Simulation summary

Compound  Space group  Case  Functional  Remark  Result
Al1 O5 Ti2  Cmcm  (1 1 0) slab  the study of adsorption in HSE06 (starting from r2SCAN's structures)  -  HSE06 ΔE_ads(H) 0.23 eV
Ir2 Mo1 Ti3  Cmmm  (0 1 0) slab  the study of adsorption in HSE06 (starting from r2SCAN's structures)  -  HSE06 ΔE_ads(H) -1.075 eV
wolframite-type indium vanadate  P2/c  (0 1 0) slab  the study of adsorption in HSE06 (starting from r2SCAN's structures)  -  HSE06 ΔE_ads(H) -1.05 eV
C2 Cs2 Pt1  P-3m1  (10-10) slab  the study of adsorption in HSE06 (starting from r2SCAN's structures)  -  HSE06 ΔE_ads(H) 0.50 eV
Al3 La1 Pt2  P6/mmm  (10-10) slab  the study of adsorption in HSE06 (starting from r2SCAN's structures)  -  HSE06 ΔE_ads(H) -0.81 eV; CO adsorption energy (HSE06) -0.974 eV; ΔE_ads(H) − ΔE_ads(CO) (HSE06) 0.16 eV
Ni2 Pr1 Si2  I4/mmm  (1 1 2) slab  the study of adsorption in HSE06 (starting from r2SCAN's structures)  -  HSE06 ΔE_ads(H) -0.581 eV
Ga1 Hf1 Rh1  P-62m  (11-21) slab  the study of adsorption in HSE06 (starting from r2SCAN's structures)  on one of two sides that nearly tie  HSE06 ΔE_ads(H) -0.711 eV
PrIr2B2  Fddd  (111) surface  the study of adsorption in HSE06 (starting from r2SCAN's structures)  -  HSE06 ΔE_ads(H) -0.82 eV; HSE06 ΔE_ads(S) -2.209 eV; difference in adsorption energies (H minus S) at the HSE06 level 1.39 eV
HfIr3B4  P63/m  (10-10) surface  the study of adsorption in HSE06 (starting from r2SCAN's structures)  -  HSE06 ΔE_ads(H) -0.86 eV; HSE06 ΔE_ads(S) -3.062 eV; difference in adsorption energies (H minus S) at the HSE06 level 2.20 eV
B2 NiGa  -  (1 1 0) slab  the study of adsorption in HSE06 (starting from r2SCAN's structures)  -  HSE06 ΔE_ads(H) -0.21 eV; HSE06 ΔE_ads(N) 1.36 eV; difference in adsorption energies (H minus N) at the HSE06 level -1.57 eV
Ge1 In1 Se1  R-3m  (0001) slab  the study of adsorption in HSE06 (starting from r2SCAN+rVV10's structures)  at this coverage  HSE06 ΔE_ads(H) 1.79 eV
MnP-type PdSn  -  (1 0 1) slab  the study of adsorption in HSE06 (starting from r2SCAN's structures)  -  HSE06 ΔE_ads(H) -0.08 eV; CO adsorption energy (HSE06) -0.702 eV; ΔE_ads(H) − ΔE_ads(CO) (HSE06) 0.62 eV
Ca1 Ni3 Sb2  C2/m  (1 0 0) slab  the study of adsorption in HSE06 (starting from r2SCAN's structures)  on one of two sides that nearly tie  HSE06 ΔE_ads(H) -0.40 eV; ΔE_ads(H) − ΔE_ads(CH3) (HSE06) -1.10 eV
Cu1 Hf2 Sb3  P-4m2  (0 0 1) slab  the study of adsorption in HSE06 (starting from r2SCAN's structures)  -  HSE06 ΔE_ads(H) -0.19 eV; HSE06 ΔE_ads(N) -0.09 eV; difference in adsorption energies (H minus N) at the HSE06 level -0.10 eV
IrCuB  Fdd2  (110) surface  the study of adsorption in HSE06 (starting from r2SCAN's structures)  -  HSE06 ΔE_ads(H) -0.62 eV; HSE06 ΔE_ads(S) -1.376 eV; difference in adsorption energies (H minus S) at the HSE06 level 0.75 eV
Al1 C1 O1 Sc1  R-3m  (01-12) slab  the study of adsorption in HSE06 (starting from r2SCAN's structures)  at this coverage  HSE06 ΔE_ads(H) -0.21 eV
In1 Sc1 Te3  Cmc2_1  (0 1 0) slab  the study of adsorption in HSE06 (starting from r2SCAN's structures)  at this coverage  HSE06 ΔE_ads(H) 1.34 eV
Au3 K1 Sn3  Pmmn  (1 2 1) slab  the study of adsorption in HSE06 (starting from r2SCAN's structures)  -  HSE06 ΔE_ads(H) -0.10 eV
Hf1 Sb1 Sc1  I4/mmm  (0 0 1) slab  the study of adsorption in HSE06 (starting from r2SCAN's structures)  -  HSE06 ΔE_ads(H) -0.114 eV
Mg2SeS  P-4m2  (112) surface  the study of adsorption in HSE06 (starting from r2SCAN+rVV10's structures)  -  HSE06 ΔE_ads(H) 1.97 eV
Ge2 Sb2 Zr5  Cmcm  (1 0 0) slab  the study of adsorption in HSE06 (starting from r2SCAN's structures)  -  HSE06 ΔE_ads(H) -1.12 eV; OH adsorption energy (HSE06) -2.017 eV; ΔE_ads(H) − ΔE_ads(OH) (HSE06) 0.89 eV
N1 Ti4  C2/m  (1 0 0) slab  the study of adsorption in HSE06 (starting from r2SCAN's structures)  -  HSE06 ΔE_ads(H) -1.506 eV
barium trisulfide (BaS3)  P-42_1m  (1 0 1) slab  the study of adsorption in HSE06 (starting from r2SCAN+rVV10's structures)  -  HSE06 ΔE_ads(H) 0.30 eV
Ga1 Hf2 N1 Zr1  Cmcm  (1 3 0) slab  the study of adsorption in HSE06 (starting from r2SCAN's structures)  -  HSE06 ΔE_ads(H) -1.31 eV